Simulation summary

crystal & system & functional & remark & result \\
\hline
amorphous ternary oxide containing gallium and zinc in a mole ratio of 1 to 1 & O atom (bonded to 2 Ga and 1 Zn at 1.85 to 1.96 Å), defect-free quenched configuration #4 & DFT-r2SCAN & such values missed their lab check; a learned potential made the glass & ¹⁷O quadrupole coupling C_Q (eQV_zz/h) 5.80 MHz; η (EFG) 0.68 \\
amorphous ternary oxide containing indium and gallium in a mole ratio of 1 to 1 & O atom (bonded to 2 In and 1 Ga; 2.82 Å from the defect) at two interstitial H from a split H2 (charge 0; as one H on metal and a hydroxyl; the metals nearest to either H are In at 1.8 Å, Ga at 2.3 Å, In at 2.7 Å, In at 2.7 Å and In at 2.8 Å) & HSE06 on r2SCAN geometries & such values missed their lab check; a learned potential made the glass & ¹⁷O quadrupole coupling C_Q (eQV_zz/h) 5.79 MHz \\
amorphous ternary oxide containing indium and gallium in a mole ratio of 1 to 5 & O atom (bonded to 3 Ga; 2.96 Å from the defect) at an O vacancy (charge +2; the missing O was bonded to 3 Ga; nearest metals Ga at 1.8 Å, Ga at 2.3 Å, Ga at 2.4 Å, Ga at 2.5 Å and In at 3.5 Å) & HSE06 on r2SCAN geometries & such values missed their lab check; a learned potential made the glass & ¹⁷O quadrupole coupling C_Q (eQV_zz/h) 6.27 MHz \\
amorphous ternary oxide containing indium and gallium in a mole ratio of 3 to 1 & O atom (bonded to 3 In; 2.80 Å from the defect) at interstitial H (charge -1; as H on metal; nearest metals In at 1.8 Å, In at 2.1 Å, In at 2.8 Å, In at 2.9 Å and In at 3.5 Å) & LAK on r2SCAN geometries & such values missed their lab check; a learned potential made the glass; usually not the lowest form at this charge & ¹⁷O quadrupole coupling C_Q (eQV_zz/h) 4.92 MHz \\
amorphous ternary oxide containing indium and zinc in a mole ratio of 1 to 5 & O atom (bonded to 4 Zn; 2.91 Å from the defect) at interstitial H (charge -1; as H on metal; nearest metals Zn at 1.7 Å, In at 1.9 Å, In at 2.8 Å, Zn at 2.8 Å and Zn at 2.9 Å) & HSE06 on r2SCAN geometries & such values missed their lab check; a learned potential made the glass; usually not the lowest form at this charge & ¹⁷O quadrupole coupling C_Q (eQV_zz/h) 2.48 MHz \\
amorphous form of Ga2O3 & O atom (bonded to 3 Ga; 3.43 Å from the defect) (the higher in coupling of 2 such) at interstitial H (charge -1; as H on metal; nearest metals Ga at 1.7 Å, Ga at 1.8 Å, Ga at 2.6 Å, Ga at 2.9 Å and Ga at 3.2 Å) & LAK on r2SCAN geometries & such values missed their lab check; a learned potential made the glass; usually not the lowest form at this charge & ¹⁷O quadrupole coupling C_Q (eQV_zz/h) 4.60 MHz \\
amorphous phase of In-Ga-Zn-O with 3:1:1 cation stoichiometry & O atom (bonded to 3 In and 1 Zn at 2.10 to 2.23 Å), defect-free quenched configuration #8 & DFT-r2SCAN & such values missed their lab check; a learned potential made the glass & ¹⁷O quadrupole coupling C_Q (eQV_zz/h) -2.62 MHz; η (EFG) 0.46 \\
amorphous ternary oxide containing gallium and zinc in a mole ratio of 1 to 5 & O atom (neighbours Ga at 1.85 Å (which has 4 O), Zn at 1.93 Å (4 O), Zn at 1.96 Å (4 O); 3.1 Å from the defect) at an O vacancy (charge 0; the missing O was bonded to 4 Zn; nearest metals Zn at 1.6 Å, Zn at 1.7 Å, Zn at 1.9 Å, Zn at 2.4 Å and Zn at 3.1 Å) & DFT-r2SCAN & such values missed their lab check; a learned potential made the glass & ¹⁷O quadrupole coupling C_Q (eQV_zz/h) 5.04 MHz; η (EFG) 0.11 \\
amorphous phase of In-Ga-Zn-O with 2:3:1 cation stoichiometry & O atom (bonded to 2 In, 1 Ga and 1 Zn; 3.47 Å from the defect) at interstitial H (charge +1; as a hydroxyl; nearest metals Ga at 2.3 Å, In at 2.6 Å, In at 2.7 Å, In at 2.9 Å and In at 2.9 Å) & LAK on r2SCAN geometries & such values missed their lab check; a learned potential made the glass & ¹⁷O quadrupole coupling C_Q (eQV_zz/h) -2.41 MHz \\
amorphous ternary oxide containing indium and zinc in a mole ratio of 1 to 3 & O atom (bonded to 1 In and 3 Zn; 3.47 Å from the defect) at an O vacancy (charge +2; the missing O was bonded to 4 Zn; nearest metals Zn at 1.5 Å, Zn at 1.9 Å, Zn at 2.8 Å, Zn at 2.9 Å and Zn at 3.0 Å) & HSE06 on r2SCAN geometries & such values missed their lab check; a learned potential made the glass; includes a lasting rearrangement of the glass & ¹⁷O quadrupole coupling C_Q (eQV_zz/h) 1.65 MHz \\
amorphous In-Ga-Zn oxide (In:Ga:Zn = 2:1:2) & O atom (bonded to 2 In and 1 Zn; 3.60 Å from the defect) at two interstitial H from a split H2 (charge 0; as one H on metal and a hydroxyl; the metals nearest to either H are In at 1.9 Å, Zn at 2.4 Å, Zn at 2.4 Å, Zn at 2.5 Å and Zn at 2.5 Å) & HSE06 on r2SCAN geometries & such values missed their lab check; a learned potential made the glass & ¹⁷O quadrupole coupling C_Q (eQV_zz/h) 5.02 MHz \\
amorphous phase of In-Ga-Zn-O with 5:1:6 cation stoichiometry & O atom (bonded to 3 In and 1 Zn at 2.04 to 2.36 Å), defect-free quenched configuration #7 & HSE06 on r2SCAN geometries & such values missed their lab check; a learned potential made the glass; the sign means little, as η is near 1 & ¹⁷O quadrupole coupling C_Q (eQV_zz/h) -2.83 MHz \\